* cubic boron monophosphide (space group F-43m), screw-oriented perfect dislocation, slip vector 1/2⟨110⟩, dislocation line ∥ ⟨110⟩, minimum-energy core of those found, 16 Å between the two cores of the dipole: r2SCAN meta-GGA (remark: not checked against measurements) shortest B-P bond (at the core) 1.87 Å, longest B-P bond (at the core) 2.12 Å, P-P bond length (at the core) 2.36 Å, B-B bond length (at the core) 1.88 Å